Computed values

r2SCAN+rVV10 run on hydroxylated wurtzite ZnO(0001) (5.6 bridging OH/nm²), surface O atom (bonded to H and Zn, and to Sn of the adsorbate; donating an H bond to O; 0.5 Å above the adsorbate-free surface's top heavy atom) beside the adsorbed product of the step O-Sn(NMe2)3* + H2O → O-Sn(NMe2)2(OH)* + HNMe2 (earlier: Sn(NMe2)4 binds at O-H and loses NMe2 as HNMe2), coverage 0.92 per nm² (remark: the slab has an unscreened polarization field; the product may have lower forms) finished: internuclear distance of the oxygen-hydrogen bond = 0.98 angstrom, internuclear distance of the oxygen-zinc bond = 2.01 angstrom, d(O–Sn_ads) = 2.07 angstrom, H···acceptor distance of the hydrogen bond donated to O = 1.89 angstrom
r2SCAN+rVV10 run on α-Al2O3 (0001) (hydroxylated, bridging OH: 15.3 nm⁻²), surface O atom (bonded to H and 2 Al, and to Al of the adsorbate; level with the adsorbate-free surface's top heavy atom) beside the adsorbed product of the step O-AlMe(OiPr)* + H2O → O-Al(OH)(OiPr)* + CH4 (earlier: AlMe2(OiPr) monomer binds at O-H and loses Me as CH4), coverage 0.73 per nm² (remark: the product may have lower forms) finished: internuclear distance of the oxygen-hydrogen bond = 0.97 angstrom, distance from O to its nearest bonded Al neighbour = 1.86 angstrom, longest O–Al bond length = 2.00 angstrom, d(O–Al_ads) = 2.06 angstrom
r2SCAN+rVV10 run on hydroxylated (010) surface of β-Ga2O3 with OH densities of 5.8 nm⁻² (terminal) and 5.8 nm⁻² (bridging), surface O atom (bonded to H, and to Sn of the adsorbate; accepting an H bond from O; 0.5 Å above the adsorbate-free surface's top heavy atom) beside the adsorbed product of the step O-Sn(NMe2)3* + H2O → O-Sn(NMe2)2(OH)* + HNMe2 (earlier: Sn(NMe2)4 binds at O-H and loses NMe2 as HNMe2), coverage 0.73 per nm² (remark: the product may have lower forms) finished: internuclear distance of the oxygen-hydrogen bond = 0.96 angstrom, d(O–Sn_ads) = 2.10 angstrom, H-to-acceptor distance in the hydrogen bond received from oxygen = 1.44 angstrom